Simulation summary

formula & space group & system & functional & remark & result \\
\hline
3C-silicon carbide & F-43m & Mg_Si, overall spin moment 1 μB when the defect charge is -1, 0 μB when it is -2 & HISS & this method missed its lab check & ε(-/2-) − Ev 1.55 eV; Ec − ε(-/2-) 1.21 eV \\
bare RuAl(110) & - & C atom (bonded to H, 2 C and Ru; one of 4 alike) of intact adsorbed (benzene)(1,3-cyclohexadiene)ruthenium, coverage 1.00 per nm² & r²SCAN ΔSCF on r²SCAN+rVV10 geometries & not checked against measurements; partly dissociated, with a bond stretched by over 18%; at best metastable, as a reacted form is lower & core-level C 1s binding-energy shift (relative to C bonded to H, 2 C and Ru in gaseous Ru(C6H6)(chd), a weighted mean over 8 such atoms, after adding the adsorbate-free surface's work function) -1.05 eV; initial-state part of the C 1s shift (relative to C bonded to H, 2 C and Ru in gaseous Ru(C6H6)(chd), a weighted mean over 8 such atoms, after adding the adsorbate-free surface's work function) 1.16 eV; final-state (screening) part of the C 1s shift (relative to C bonded to H, 2 C and Ru in gaseous Ru(C6H6)(chd), a weighted mean over 8 such atoms, after adding the adsorbate-free surface's work function) -2.21 eV \\
alpha-quartz silica & - & C_O-As_Si, overall spin moment 1 μB when the defect charge is 0, 0 μB when it is -1 & HSE06 + one-dimensional multiphonon theory & it has rearranged away from the named sites; depends on where the coupling is taken; such values missed their lab check badly, and real capture can be far faster & direct non-radiative multiphonon capture cross-section for electrons at room temperature, defect initially in charge state 0 9.5e-19 cm²; direct non-radiative multiphonon capture cross-section for electrons at 150 K, defect initially in charge state 0 4.7e-19 cm²; direct non-radiative multiphonon capture cross-section for electrons at 450 K, defect initially in charge state 0 2.3e-18 cm²; electron trapping coefficient at room temperature via direct multiphonon emission, trap charge state 0 prior to capture 1.6e-11 cm³/s; activation energy of the electron capture cross-section near 300 K, charge state 0 0.05 eV \\
α-alumina & R-3c & C_O, spin magnetic moments of 1 and 0 μB in charge states +5 and +4, respectively, metastable in charge state +4 & hybrid DFT (HSE06) & it has rearranged away from the named sites; one charge is never the lowest (negative U); the same atoms are lower as another defect; an unsure charge correction; such values missed their lab check & PL FWHM (0 K, electron capture, initial charge +5) 0.85 eV \\